formula, system, method, remark, valence band maximum below the vacuum level [eV]
Bi2Sb4Se6Te3, "sheet, +2.4% biaxial strain in its plane", HSE06@PBE, -, 5.96
SnPtTe4, "2D form, +1.2% in-plane biaxial strain", PBEsol, -, 4.85
PtS2, "2D form, lattice fixed to that of PtSe2", PBE, -, 6.24
P2Se3, "sheet, +2% uniaxial strain in its plane, at right angles to a shortest lattice vector", r2SCAN, -, 5.60
MnCl2, sheet, PBEsol, not the ground state, 6.09
GeSb2Se4, 2D form, r2SCAN, doubtful, 4.97
Al6TeSe3S2, "2D form, lattice fixed to that of Ga6TeSe3S2", BLYP+D3, doubtful, 5.40
Y3SbTe6, sheet, PBEsol, doubtful, 5.93
TlI, "sheet, +1% biaxial strain in its plane", HSE06@PBE, -, 5.88
SnW3Se6Te2, sheet, LDA, doubtful, 4.67
BiSb3Se2Te4, 2D form, HSE06@PBE, -, 5.16
InGaS2, "sheet, on the lattice of InGaSe2", PW91, -, 6.13
CdH2O2, sheet, PBEsol+D3(BJ), -, 4.43
WSSe, "sheet, -1.6% biaxial strain in its plane", HSE06@PBE, doubtful, 5.93
Sc2PCl2I, sheet, PBE, -, 4.67
ZrSSe, 2D form, HSE06, doubtful, 6.32
PbSe, "2D form, uniaxial strain ε_yy = -1%, y in-plane and ⊥ shortest lattice vector", PBEsol, -, 4.35
ordered Hf0.5Ti0.5S2, 2D form, PBEsol, -, 5.98
SnZnSe2, 2D form, r2SCAN, doubtful, 5.53
Sn2SSe, "sheet, on the lattice of Ge2SSe", PBEsol, -, 4.22
ZrPtSe4, 2D form, MS2, -, 5.16
GaSe, 2D form, PBE, -, 5.81
ordered InSe0.5S0.5, 2D form, PBE, doubtful, 6.01
GaS, "sheet, on the lattice of GaSe", PBE, -, 6.03
NbOI2, sheet, HSE06, -, 5.91
As6SSe4Te4, sheet, PBEsol, doubtful, 5.18
Sb2Te3, 2D form, LDA, -, 5.11
Sb2S3, "sheet, +0.8% uniaxial strain along a shortest lattice vector", SCAN, -, 6.10
BiCl3, sheet, PBEsol, -, 7.70
Sn3S4Se2, 2D form, r2SCAN+rVV10, doubtful, 6.43
CaCdCl4, "2D form, ΔL/L_0 = +3% along the in-plane direction orthogonal to a shortest lattice vector, other dimensions clamped", HSE06, -, 8.96
TlF, 2D form, HSE06@PBE, -, 6.61